Computed values

Q: What does r2SCAN+rVV10 give for a 4-atom Ru cluster on TiN(111), with a full layer of O in the places of the next N (lowest heaped or upright form) (remark: its magnetic state differs between methods; an idealized termination)?
A: The minimum Ru-Ru interatomic distance in the cluster is 2.45 Å, the minimum distance to surface O atoms is 2.09 Å, the Bader charge transfer from the cluster to the support (positive when the cluster loses electrons) is 1.25 e, the net Hirshfeld spin moment of the cluster is 10.0 μB and the E_adh (vs. isolated cluster at its as-adsorbed geometry, positive if bound) is 4.13 eV.